Simulation summary

crystal  space group  theory  remark  formation energy referenced to the Cm phases of Ta2Nb4AsP5 and Ta2V4AsP5 [meV/atom]
Ta2Nb3VAsP5  Cm  AM05  doubtful: it includes the strain energy of another functional's geometry  16.38